DFT results

Calculations on the Sb_{Si}-Hᵢ associate in Si (spin magnetic moments of 0 and 1 μB in charge states +2 and +1, respectively) with DFT-r2SCAN (remark: one charge is never the lowest (negative U); the pair isn't bound at some charges; this method missed its lab check) yield an E(2+/+) - E_VBM of 0.34 eV and an E_CBM - E(2+/+) of 0.43 eV.